Tl2SnSb2Se6 (P-31m, trigonal) by DFT-PBEsol → net spin moment 0.00 Bohr magnetons per atom
Sc2NbNi9 (P63/mmc, hexagonal) by DFT-r2SCAN → net spin moment 0.00 Bohr magnetons per atom
CaO3 (P-421m, tetragonal) by DFT-HSE06 → net spin moment 0.00 Bohr magnetons per atom
HgSO4·H2O (Pna21) by r2SCAN+rVV10 → net spin moment 0.00 Bohr magnetons per atom
MnFe2Co3 (P-3m1) by DFT-r2SCAN → net spin moment 2.33 Bohr magnetons per atom
Sr4Nb5O15 (C2/m, monoclinic) by DFT-r2SCAN → net spin moment 0.00 Bohr magnetons per atom
CaLaFeSbO6 (P1) by r2SCAN+U → net spin moment 0.00 Bohr magnetons per atom
CuGa3As2Te2 (P-4m2, tetragonal) by r2SCAN+rVV10 → net spin moment 0.00 Bohr magnetons per atom
Cs2ZnTe2 (Ibam, orthorhombic) by r2SCAN+rVV10 → net spin moment 0.00 Bohr magnetons per atom
tetragonal Cu2CdGeSe4 by DFT-r2SCAN → net spin moment 0.00 Bohr magnetons per atom
CsAsCl4 (Pbcm, orthorhombic) by DFT-r2SCAN → net spin moment 0.00 Bohr magnetons per atom
Fe3Co7 (C2/m, monoclinic) by DFT-r2SCAN → net spin moment 2.20 Bohr magnetons per atom